LaScAl2 (space group P4/mmm, no. 123), Zn_Al defect, 12.5% Zn | DFT-r2SCAN | a 3.576 Å | lattice constant c 7.240 Å | doped-site bond distance d_avg, averaged over the 13 nearest neighbours 3.234 Å | ΔV/V (per-atom volumes) -0.630 %